Simulation summary

DFT-r2SCAN gives the 193Ir nuclear gamma resonance (NGR) spectrum of Ir$_{2}$CoCr in Pmm2 an average isomer shift relative to Ir metal of 0.81 mm/s.

DFT-r2SCAN predicts that the 193Ir nuclear gamma resonance (NGR) spectrum of Ir$_{6}$ZrSi$_{4}$ in P$\bar{6}$m2 has an average isomer shift relative to Ir metal of -0.52 mm/s.

DFT-r2SCAN gives the 193Ir Mössbauer spectrum of Ca2RhIr4B4 in Fmmm an average isomer shift relative to Ir metal of 0.29 mm/s.

DFT-r2SCAN gives the 193Ir nuclear gamma resonance (NGR) spectrum of Ir$_{9}$Y$_{2}$Sr in R$\bar{3}$m an average isomer shift relative to Ir metal of 0.91 mm/s.

DFT-r2SCAN gives the 193Ir nuclear gamma resonance (NGR) spectrum of Sn$_{4}$PdIr$_{3}$ in P2/m an average isomer shift relative to Ir metal of -0.22 mm/s.

DFT-r2SCAN gives the 193Ir Mössbauer spectrum of Ir3PtCu2B3 in Amm2 an average isomer shift relative to Ir metal of -0.48 mm/s.

DFT-r2SCAN predicts that the 193Ir nuclear gamma resonance (NGR) spectrum of Ir$_{9}$Ta$_{2}$Ti in P4/mmm has an average isomer shift relative to Ir metal of 0.56 mm/s.

DFT-r2SCAN gives the 193Ir nuclear gamma resonance (NGR) spectrum of Ir$_{2}$CaAs$_{2}$ in P3$_{2}$21 an average isomer shift relative to Ir metal of -0.61 mm/s.

DFT-r2SCAN gives the 193Ir Mössbauer spectrum of Ir3Zn8 in C2/m an average isomer shift relative to Ir metal of -0.99 mm/s.

DFT-r2SCAN predicts that the 193Ir nuclear gamma resonance (NGR) spectrum of Ir$_{6}$RuV$_{3}$ in P2$_{1}$/m has an average isomer shift relative to Ir metal of 0.91 mm/s.

DFT-r2SCAN gives the 193Ir nuclear gamma resonance (NGR) spectrum of Sn$_{4}$PdIr$_{3}$La$_{2}$ in P$\bar{4}$m2 an average isomer shift relative to Ir metal of 0.07 mm/s.

DFT-r2SCAN gives the 193Ir Mössbauer spectrum of Ir6Zn5Ge in Cmmm an average isomer shift relative to Ir metal of -1.24 mm/s.

DFT-r2SCAN gives the 193Ir Mössbauer spectrum of Fe5Ir3 in Cmmm an average isomer shift relative to Ir metal of 0.16 mm/s.

DFT-r2SCAN gives the 193Ir nuclear gamma resonance (NGR) spectrum of Ir$_{4}$Ba$_{2}$Si$_{5}$ in Cmcm an average isomer shift relative to Ir metal of 0.21 mm/s.

DFT-r2SCAN predicts that the 193Ir nuclear gamma resonance (NGR) spectrum of Ir$_{3}$YP in I4mm has an average isomer shift relative to Ir metal of 0.31 mm/s.

DFT-r2SCAN gives the 193Ir nuclear gamma resonance (NGR) spectrum of Al$_{9}$Ir$_{3}$La$_{2}$ in Cmcm an average isomer shift relative to Ir metal of 0.31 mm/s.